Within transition-state theory on r²SCAN+rVV10 with PBEsol's prefactor, Ru adatom on Ru(0001) at a B step with a triangular microfacet and Ti at every third edge site (remark: this method missed its lab check on barriers; the adatom is metastable, as it's lower once it enters or rearranges the surface; functionals disagree on its spin; the slab's magnetism may be an artefact; the added element's arrangement is assumed; the prefactor is assumed, and may be tenfold off) is found to have an exchange-mediated step-descent rate per path, 25 °C of 2.9e+08 s⁻¹, an exchange-mediated step-descent rate per path, 100 °C of 2e+09 s⁻¹, an exchange-mediated step-descent rate per path, 250 °C of 1.7e+10 s⁻¹ and an exchange-mediated step-descent rate per path, 400 °C of 5.6e+10 s⁻¹. C49-TiSi2 ((011) single crystal, in-plane transport perpendicular to [100], fully diffuse surface scattering (p = 0)) was studied in r²SCAN + a Boltzmann size-effect model (remark: not checked against measurements; its bulk resistivity comes from a calculation that missed its lab check), where its electrical resistivity at T = 295 K for a square cross-section interconnect line with 5 nm width equals 130 uOhm cm, its electrical resistivity at T = 295 K for a square cross-section interconnect line with 10 nm width equals 82.7 uOhm cm and its electrical resistivity at T = 295 K for a square cross-section interconnect line with 20 nm width equals 58.5 uOhm cm. Within DD-RSH-CAM, K in an interstitial position in diamond (C) (remark: this charge state isn't settled) is found to have a distance between K and its nearest neighbor C in the -1 charge state of 1.85 Å and a distance between K and its nearest neighbor C in the -2 charge state of 1.88 Å. Within r²SCAN with a full core hole, an O atom (neighbours In at 2.06 Å (which has 4 O), In at 2.21 Å (4 O), In at 2.24 Å (5 O); 2.84 Å from the defect) at an O vacancy (charge 0; the missing O was bonded to 3 In; nearest metals In at 1.7 Å, In at 2.0 Å, In at 2.6 Å, In at 3.8 Å and In at 3.8 Å) in amorphous In2O3 (a-In2O3) (1 eV line broadening, absolute energy scale set by the measured peak of ZnO) (remark: not checked against measurements; a learned potential made the glass; it may ionize in a larger cell) is found to have an O K-edge absorption intensity at the top of peak 1 of 6 (as a cross section) of 0.66 Mb, a σ_abs at O K-edge peak 2 of 6 of 0.81 Mb, a photoabsorption cross-section σ at the 3rd of 6 O K-edge peaks of 0.71 Mb, an O K-edge NEXAFS peak height (absolute cross section, 4th of 6 peaks) of 0.50 Mb, an O K-edge NEXAFS peak height (absolute cross section, 5th of 6 peaks) of 0.45 Mb and an O K-edge NEXAFS peak height (absolute cross section, 6th of 6 peaks) of 0.37 Mb. Within harmonic transition-state theory on r²SCAN+rVV10//rev-vdW-DF2, the reaction Al(C2H5)(EtCp)* → Al(C2H5)* + (EtCp)* on Al/Ni-terminated NiAl(110) (remark: the same calculation in rev-vdW-DF2 missed its lab check on barriers) is found to have a log₁₀ of the forward rate constant kf (s⁻¹) at 200 °C of 9.7, a log₁₀ of the forward rate constant kf (s⁻¹) at 300 °C of 10.2, a log₁₀ of the forward rate constant kf (s⁻¹) at 400 °C of 10.5 and a 300 °C reverse rate constant per site at unit coverages, log10(k/s⁻¹) of 8.1. A vacancy paired with O in an interstitial position in alpha-Ge (at the measured lattice, charge -1, spin 1/2, about Cs symmetry, nucleus: Ge with 3 Ge at 2.46 to 2.55 Å, 3.19 Å from the atom with the most spin) was studied in r²SCAN on HSE06 geometries (remark: probably depends on the cell's size; sensitive to the k-mesh), where its N↑ − N↓ in the atom's Voronoi cell equals 0.166 electrons. An O atom (bonded to 1 Ga and 3 Zn; 3.55 Å from the defect) at an O vacancy holding one H (charge +1; as H on metal; the missing O was bonded to 3 Ga; nearest metals Ga at 1.8 Å, Ga at 2.0 Å, Ga at 2.2 Å, Ga at 3.1 Å and Zn at 3.1 Å) in amorphous In-Ga-Zn oxide (In:Ga:Zn = 1:4:1) was studied in r2SCAN meta-GGA (remark: not checked against measurements; a learned potential made the glass; without the cell's charged background, about 0.2 eV higher per unit of positive charge; with the core hole its sign may differ), where its initial-state ΔBE(O 1s) vs. the O mean in the defect-free film equals 0.24 eV and its initial-state contribution to the O 1s binding energy shift, referenced to the same atom with no defect present equals 0.20 eV. Interstitial Cl in wurtzite AlN (space group P63mc) (in the lowest form on its migration path) was studied in r2SCAN meta-GGA (remark: not checked against measurements), where its algebraically smallest eigenvalue of Pij, the elastic dipole tensor, in the +1 charge state with EF at the valence-band edge (positive if the crystal expands) equals 10.7 eV, its elastic dipole P_mid (intermediate eigenvalue, positive for outward expansion of the crystal), charge +1, EF = VBM equals 17.2 eV and its P1 in the +1 charge state for EF = Ev (elastic dipole principal values ordered P1 ≥ P2 ≥ P3, positive for dilatation of the crystal) equals 36.2 eV. Within r2SCAN meta-GGA, Ca,Nb co-doped antipolar orthorhombic Pbca Hf0.5Zr0.5O2 with 6.25% Ca and 12.5% Nb on the cation sites (zero external stress, random alloy modelled by one Hf13Zr13Nb4Ca2O64 SQS) (remark: not checked against measurements) is found to have a shortest cell edge in the pseudocubic setting of 5.021 Å, an intermediate pseudo-cubic cell parameter of 5.086 Å and a longest edge of the pseudocubic cell of 5.250 Å. A Li substitutional on Ga in wurtzite GaN (space group P63mc, hexagonal) (charge +1, spin 3/2, about Cs symmetry, nucleus: Ga with 4 N at 1.93 to 1.95 Å, 1.95 Å from the atom with the most spin) was studied in DD-PBE0 on HSE06 geometries (remark: a lower, rearranged state exists; the ground state is unsure; the isotropic part lacks core polarization), where its Fermi contact term for ⁶⁹Ga equals -30.8 MHz and its axial hyperfine coupling constant b of ⁶⁹Ga (with A∥ = a + 2b) equals 0.46 MHz. Within PBEsol + SOC + Landauer transport, the Σ83 (992)[1-10] symmetric tilt grain boundary in bcc Ta (remark: the same calculation in r2SCAN missed its lab check; may depend on the cell's size) is found to have a RA product of 0.604 fΩ m², a R̄ of 51.4 % and an area-normalized Landauer conductance of 0.8508 ×10¹⁵ S/m². Within r²SCAN+rVV10, the etch step (*O)2SiF2 + HF(g) + HF(g) → (*O)SiF3 + *OH + HF(g) (HF breaking the Si-O back bond, with a second HF as the proton's relay) on α-quartz SiO2(0001) at a coverage of 9.7 F nm⁻² (1.44 nm² surface cell) is found to have a ΔZPE‡ (relative to the adsorbed state) of -0.06 eV, a ZPE(TS) − ZPE(separated reactants) of 0.08 eV, a ZPVE correction to ΔE_coads of the two molecules in the pre-reaction state of 0.14 eV and a zero-point contribution to ΔE_rxn from separated reactants to separated products of 0.09 eV. a pair of neutral Se and Re atoms in vacuum (energies in the center-of-mass system, collision at zero impact parameter, lowest state found) was studied in scalar-relativistic CCSD(T) (remark: not checked against measurements; lacks spin-orbit coupling, which matters here), where its turning-point distance for a collision energy of 1 eV equals 1.828 Å, its turning-point distance for a collision energy of 3 eV equals 1.754 Å, its turning-point distance for a collision energy of 10 eV equals 1.606 Å, its turning-point distance for a collision energy of 30 eV equals 1.411 Å, its turning-point distance for a collision energy of 100 eV equals 1.155 Å and its turning-point distance for a collision energy of 300 eV equals 0.914 Å. An O atom (neighbours Ga at 1.83 Å (which has 4 O), Zn at 2.06 Å (5 O), In at 2.12 Å (5 O), Zn at 2.14 Å (5 O)) in amorphous InGaZnO4 (defect-free, quenched sample 5, 1 eV broadening, energy scale calibrated to ZnO's measured peak) was studied in LAK with a full core hole on r²SCAN geometries (remark: such values missed their lab check; a learned potential made the glass), where its onset energy of the oxygen K-edge NEXAFS spectrum at the 0.25 Mb level equals 532.51 eV, its intensity-weighted mean energy of the O K-edge absorption (528–548 eV) equals 538.58 eV, its O K-edge XAS peak position (1st of 2 peaks) equals 535.4 eV and its energy of the 2nd of 2 maxima in the oxygen K-edge X-ray absorption spectrum equals 544.0 eV. the reaction CHCC* → CHC* + C* on Mo(111) was studied in harmonic transition-state theory on r²SCAN+rVV10//rev-vdW-DF2 (remark: the same calculation in rev-vdW-DF2 missed its lab check on barriers), where its log₁₀ of the forward rate constant kf (s⁻¹) at 200 °C equals 0.1, its log₁₀ of the forward rate constant kf (s⁻¹) at 300 °C equals 2.3, its log₁₀ of the forward rate constant kf (s⁻¹) at 400 °C equals 3.9 and its 300 °C reverse rate constant per site at unit coverages, log10(k/s⁻¹) equals 0.2. the aqueous conversion of [SnCl3]⁻ (trigonal pyramidal, singlet) to [SnCl3(H2O)]⁻ (seesaw, singlet) (balanced by liquid water) was studied in ωB97M-V/SMD//B3LYP-D4 with 12 explicit outer waters and a learned potential's vibrations (remark: not checked against measurements; unsure by about 10 kJ/mol), where its standard Gibbs energy change at 25 °C equals 14.0 kJ/mol.